TASK predicts that Ag2InAlSe4 (I-4) has a calculated direct gap E_g,dir of 1.816 eV. MACE-MPA-0 (machine-learned potential) predicts that BSiGeP (Cc) has a Hill shear modulus of 51.51 GPa, a Hill-averaged Young's modulus of 134.2 GPa, a highest phonon frequency at q = 0 for the cell used in the calculation of 494.5 1/cm, an energy of mixing ΔE_mix (reference states: BSi2P and BGe2P, both in space group I-42d) of -5.163 meV per atom, a ν_VRH of 0.302 and a theoretical Vickers hardness (H_v, empirical model) of 7.778 GPa. HSE06+D3(BJ) predicts that ordered PtTe0.5S1.5 (P-3m1) (remark: doubtful: it relaxed to a cell whose proportions differ from the given one's by over 8%) has a compression modulus of 66 GPa. r2SCAN meta-GGA gives LaRhAs (I4_1md) ((001) in-plane biaxial strain of -1.5%) a lowest ω_opt(Γ) (< 0 if imaginary) of 68.40 1/cm. r2SCAN meta-GGA gives Co2Al2Ge (P-3m1) a lowest ω_opt(Γ) (< 0 if imaginary) of 156.4 1/cm. HSE06+D3(BJ) predicts that Pt3S4Te2 (C2/m) (remark: doubtful: it relaxed to a cell whose proportions differ from the given one's by over 8%) has an average volume per atom of 19.6 Å^3/atom. SevenNet-l3i5 (machine-learned potential) predicts that Ti2CuAg3 (P-6m2) has a lowest ω_opt(Γ) (< 0 if imaginary) of -46.51 1/cm. DFT (PBEsol) gives ordered Sc0.5In0.5N (R-3m) (P = 8 GPa) a unit-cell edge length a of 3.208 Å, a c-axis lattice parameter of 15.33 Å, a mass density of 6.849 g/cc, a mean NN distance of 2.232 Å, a distance from nitrogen to the closest atom in its first coordination shell of 2.213 Å and a longest N–neighbour distance in the first coordination sphere of 2.288 Å. r2SCAN meta-GGA gives Cd3Zn2SeTe4 (I-4m2) a lowest ω_opt(Γ) (< 0 if imaginary) of 29.58 1/cm. rev-vdW-DF2 predicts that Al2BiSe (R-3m) has a near-Fermi-level density of states (DOS, window half-width ≈ 0.2 eV) of 0.376 states/eV per atom, a Hill shear modulus of 24.46 GPa, a Hill-averaged Young's modulus of 63.76 GPa, an elastic stiffness constant C11 of 84.58 GPa, an elastic stiffness constant C12 of 37.49 GPa and an elastic stiffness constant C13 of 40.21 GPa. DFT (PBEsol) gives CaMg2Sb2 (P-3m1) (P = 2 GPa) a compression modulus of 51 GPa. DFT (PBEsol) predicts that K2CaIBr3 (Cm) (+3% uniaxial strain along [010]) has a lowest ω_opt(Γ) (< 0 if imaginary) of 41.57 1/cm, an average electronic part of the relative permittivity of 3.145 and a long-wavelength index of refraction (isotropic average) of 1.773.